First-principles data

PBEsol run on NiPdSi2 (P21/m, No. 11), (0 1 0) face, 6.8 Å film finished: surface energy σ = 1.83 J/m²
PET-OMat-S (machine-learned potential) run on W6C5 (C2/m, No. 12), (1 1 0) face, 8.7 Å film finished: surface energy σ = 1.84 J/m²
PET-OMAD-S (machine-learned potential) run on tetragonal zirconium trialuminide, (1 0 0) face, 10.0 Å film finished: surface energy σ = 1.72 J/m²
CHGNet 0.3.0 (machine-learned potential) run on iron sesquioxide (R-3c, No. 167), (0001) face, 6.6 Å film finished: surface energy σ = 0.75 J/m² [measured: Fe2O3 (haematite, R-3c): mean surface energy 1.357 J/m² (surface free energy in vacuo)]
PBE run on NbTa2N3 (P-62c, No. 190), (10-10) face, 9.1 Å film finished: surface energy σ = 3.03 J/m²
MACE-MPA-0 (machine-learned potential) run on GaNi2CeAs (I4mm, No. 107), (1 0 0) face, 6.1 Å film finished: surface energy σ = 1.19 J/m²
vdW-DF-C09 run on Al4CuRu (I422, No. 97), (1 0 0) face, 8.9 Å film (remark: doubtful: it includes the strain energy of another functional's geometry) finished: surface energy σ = 2.05 J/m²
MACE-MPA-0 (machine-learned potential) run on Ga3Nb (I4/mmm, No. 139), (1 0 0) face, 5.7 Å film finished: surface energy σ = 1.52 J/m²
EAM (force field) run on CoFe4 (I4/mmm, No. 139), (0 0 1) face, 14.1 Å film finished: surface energy σ = 1.66 J/m²
PBEsol run on ZrGeTe (P4/nmm, No. 129), (1 0 0) face, 3.8 Å film (remark: doubtful: it includes the strain energy of another functional's geometry) finished: surface energy σ = 0.96 J/m²
MACE-MPA-0 (machine-learned potential) run on Y3LaP4 (I4/mmm, No. 139), (1 0 0) face, 5.8 Å film finished: surface energy σ = 0.75 J/m²
PBE run on ordered Ga0.5In0.5Sb (P3m1, No. 156), (11-20) face, 4.5 Å film finished: surface energy σ = 0.28 J/m²
PBE run on magnesium silicon nitride (P3m1, No. 156), (11-20) face, 6.2 Å film finished: surface energy σ = 0.92 J/m²
WC run on WTaGe4 (Cmmm, No. 65), (1 0 0) face, 7.1 Å film (remark: doubtful: it includes the strain energy of another functional's geometry) finished: surface energy σ = 1.98 J/m²
AM05 run on body-centered cubic potassium metal, (0 0 1) face, 5.2 Å film finished: surface energy σ = 0.12 J/m² [measured: K (bcc, Im-3m): mean surface energy 0.149 J/m²]
LDA run on pyrite-type germanium oxide, (0 0 1) face, 9.5 Å film (remark: doubtful: it includes the strain energy of another functional's geometry) finished: surface energy σ = 2.03 J/m²